First-principles data

| Compound | Symmetry | System | Method | Remark | Surface formation energy [J/m²] |
|---|---|---|---|---|---|
| AgZnAl | P3̄m1, no. 164 | (101̄0)-oriented surface | r2SCAN | - | 0.76 |
| Mg₄Zn₃O₇ | C2/m, no. 12 | (101̄)-oriented surface | r2SCAN | - | 1.18 |
| Ti5Ge4N3 | R-3m | (01-12) surface | r2SCAN | - | 1.13 |
| Be3GePN5 | P-4 | (101) surface | r2SCAN | may be polar | 2.86 |
| Pb₂AcBr₂F₅ | P6₃/mmc, no. 194 | (0001)-oriented surface | r2SCAN+rVV10 | - | 0.09 |
| Ti₄SnC₃ | P6₃/mmc, no. 194 | (101̄1)-oriented surface | r2SCAN | - | 2.06 |
| RaTiO₃ | Pm3̄m, no. 221 | (110)-oriented surface | r2SCAN+rVV10 | - | 1.12 |
| La₃Fe₂Sb₆ | P2₁/m, no. 11 | (011)-oriented surface | r2SCAN | - | 0.77 |
| Sr₃Ta₂O₈ | C2/c, no. 15 | (110)-oriented surface | r2SCAN | - | 0.61 |
| NaBa24N8F23 | Cm | (20-1) surface | r2SCAN | may be polar | 0.22 |
| BAsO3 | P-3 | (01-12) surface | r2SCAN+rVV10 | - | 0.19 |
| MgZrN2 | I41/amd | (105) surface | r2SCAN | - | 1.62 |
| C₃F₄ | Pbcn, no. 60 | (100)-oriented surface | r2SCAN+rVV10 | - | 0.12 |
| Ni₁₃Si₃ | Im3̄m, no. 229 | (211)-oriented surface | r2SCAN | - | 2.35 |
| Pb₂As₂O₇ (lead pyroarsenate) | Imma, no. 74 | (100)-oriented surface | r2SCAN | - | 0.51 |
| Sr2TeF2 | I4/mmm | (102) surface | r2SCAN | - | 0.56 |